Computed values

DFT (PBE) predicts that VZrBa₂S₆ (P3̄m1, No. 164) has a net magnetization of 0.05 μB/atom.

PBE0 predicts that FeNa₂O₃ (Cmc2₁, No. 36) ((001) biaxial strain, ε = -0.5%) has a net magnetization of 0.00 μB/atom.